DFT results

We ran PBE+D3(BJ) on a neutral In vacancy (VIn) (site 1 of 2) in indium(II) sulfide (P$\bar{6}$m2, #187) (32-atom cell, In-rich) and found that its ΔE$_f$ is 2.79 eV. We ran DFT (LDA) on a neutral P vacancy (VP) (site 3 of 7) in Ga$_4$Al$_4$P$_7$As (P3m1, #156) (48-atom cell, from the pure elements) (remark: doubtful: it includes the strain energy of another functional's geometry) and found that its ΔE$_f$ is 3.56 eV. When a neutral Si vacancy (VSi) (site 3 of 4) in IrPt$_2$PdSi$_4$ (Pm, #6) (under +2% of biaxial strain in the (001) plane (on the ordered crystal's own axes), 32-atom cell, from the pure elements) is calculated with PET-MAD-S 1.6 (machine-learned potential), the ΔE$_f$ is 1.92 eV. When a neutral Zr vacancy in C15 ZrMo2 (Fd-3m) (24-atom cell, Mo-rich) is calculated with DFT-r2SCAN, the ΔE$_f$ is 5.33 eV. We ran MACE-MPA-0 (machine-learned potential) on a neutral Li vacancy (VLi) in LiGaSiO$_4$ (C2/m, #12) (28-atom cell, from the pure elements) and found that its ΔE$_f$ is 4.08 eV. We ran optB88-vdW on a neutral Si vacancy (VSi) (4-fold site) in CaZn$_2$Si$_2$ (Imm2, #44) (25-atom cell, from the pure elements) (remark: doubtful: it includes the strain energy of another functional's geometry) and found that its ΔE$_f$ is 0.36 eV. We ran SCAN on a neutral native W interstitial (W$_{\mathrm{i}}$) in ordered WSe$_{0.5}$Te$_{1.5}$ (P3m1, #156) (24-atom cell, from the pure elements) (remark: doubtful: it includes the strain energy of another functional's geometry) and found that its ΔE$_f$ is 4.20 eV. When a neutral Te vacancy (VTe) (next to 1 Cd and 3 Mn) in CdMnTe$_2$ (Cm, #8) (32-atom cell, from the pure elements) is calculated with PET-OMat-S (machine-learned potential), the ΔE$_f$ is 2.95 eV. When neutral antisite Mg on the Cd sublattice (MgCd) in MgCdSSe (P3m1, #156) (36-atom cell, from the pure elements) is calculated with rev-vdW-DF2 (remark: doubtful: it includes the strain energy of another functional's geometry), the ΔE$_f$ is -1.60 eV. We ran DFT (LDA) on neutral antisite Ge on the Te sublattice (GeTe) (next to 3 Sc) in ScGe$_2$SbTe$_5$ (P3m1, #156) (36-atom cell, from the pure elements) (remark: doubtful: it includes the strain energy of another functional's geometry) and found that its ΔE$_f$ is 3.12 eV. When a neutral Ni vacancy (VNi) in TiNiSi$_2$ (P4/mmm, #123) (32-atom cell, from the pure elements) is calculated with DFT-PBEsol, the ΔE$_f$ is 1.09 eV. When a neutral Zn vacancy (VZn) in Zn$_2$GaAl$_3$O$_8$ (R$\bar{3}$m, #166) (28-atom cell, from the pure elements) is calculated with SevenNet-l3i5+D3(BJ) (machine-learned potential), the ΔE$_f$ is 6.41 eV.